DFT results

At the r2SCAN+rVV10 level, Be2SnPbPAs3 (No. 1) (remark: doubtful: it includes the strain energy of another functional's geometry) shows a formation energy referenced to the C2 phases of Be2Sn2PAs3 and Be2Pb2PAs3 of 1.296 meV atom⁻¹.